BaTa18Mo16As4 (space group P4/mmm) / r2SCAN+rVV10 / energy of formation -0.30 eV/atom
Co2Ni3Pt6 (space group I4/mmm), (1011) surface / PET-MAD / adsorption energy of whole H2O by a learned potential, which relaxed the structures -0.70 eV
Th3ZrTiN5 (space group Cm, monoclinic) / PBEsol / bulk modulus 183 GPa
CsNbO3 (space group P4mm) / the study of doping limits (r2SCAN, against HSE06's band edges) / p-type doping limit above the valence-band top 0.63 eV
Cu3WAsSe3 (space group Pma2, orthorhombic) / r2SCAN / energy of formation -0.29 eV/atom
ZrWTeO8 (space group C2, monoclinic) / r2SCAN / electronic permittivity by r2SCAN 4.23
CaPt6Hg3B2 (space group P6/mmm) / r2SCAN / energy of formation -0.49 eV/atom
HeNi4P12 (space group Im-3, cubic) / r2SCAN / calculated band gap 0.00 eV
CaTiO3 (space group R3c, rhombohedral) / HSE06 / energy of formation -3.27 eV/atom; vs experiment: CaTiO3 (Pnma): formation enthalpy -1660.6 kJ/mol (298 K)
CoIrGa2 (space group Fm-3m, cubic) / r2SCAN / bulk modulus 200 GPa
CuZnVO4 (space group Imma, orthorhombic), element: O / r2SCAN+U / energy of a vacancy of O in a face 1.63 eV
(01-11)-oriented HfBe2C2 surface (space group P-3m1, trigonal) / r2SCAN / work function 3.65 eV
(001)-oriented Li2CaMo6Se8 surface (space group P-1, triclinic) / r2SCAN (remark: may be polar) / surface energy 0.71 J/m2
Sc6Hf2N7 (space group P3m1, trigonal), dilute O solute / r2SCAN / heat of solution of O on N's site -7.06 eV / heat of solution of O on N's site at saturation -0.05 eV / change of volume by one atom of O on N's site -1.4 Å³
Hf2CuGe3Te (space group P4/nmm, tetragonal) / r2SCAN+rVV10 / volume 18.8 Å³/atom
NaLa4InGe2Te3 (space group P3m1, trigonal) / r2SCAN / density 5.38 g/cm³ / cohesive energy 4.30 eV/atom